According to DFT (PBEsol), KCdYF6 [P312] has a CBM effective mass of 0.66 mₑ.
According to DFT (r2SCAN), BaPbHf2O6 [Imm2] has a CBM effective mass of 0.43 mₑ.
According to r2SCAN+D3(BJ), LaPtI [P-3m1] has a CBM effective mass of 1.31 mₑ.
At the TASK level, PbCd2SeTe2 [Cm] shows a CBM effective mass of 0.38 mₑ.
According to r2SCAN+SOC, Cs2K2AuCl3 [P4/mmm] (remark: doubtful) has a CBM effective mass of 1.21 mₑ.
At the r2SCAN+D3(BJ)-ATM level, RbTlSe [R3m] shows a CBM effective mass of 0.44 mₑ.
According to rVV10, TiSnPtS6 [R3] has a CBM effective mass of 1.19 mₑ.
At the TASK level, Li2TaNbO6 [Amm2] (remark: doubtful) shows a CBM effective mass of 3.38 mₑ.
According to r2SCAN+D3(BJ), MgCd4Te3S2 [Cm] has a CBM effective mass of 0.14 mₑ.
According to GAM, NaIrSe2 [R-3m] has a CBM effective mass of 0.29 mₑ.
At the SCAN+rVV10 level, Sn3S3Se2Te [R3] shows a CBM effective mass of 0.34 mₑ.
According to hybrid DFT (HSE06), Ag2UO4 [I4/mmm] has a CBM effective mass of 0.54 mₑ.
According to hybrid DFT (HSE06), B2CSe [I-42d] has a CBM effective mass of 0.32 mₑ.
According to hybrid DFT (HSE06), Pb2GaNbO6 [P4/mmm] (remark: doubtful) has a CBM effective mass of 0.43 mₑ.
According to DFT (PBEsol), HgGa4As4S [R3m] (remark: doubtful: the gap is so narrow that the bands may be inverted) has a CBM effective mass of 0.02 mₑ.
At the DFT (PBEsol) level, BaPtH2 [R-3m] (remark: doubtful: it relaxed to a cell whose proportions differ from the given one's by over 8%) shows a CBM effective mass of 0.43 mₑ.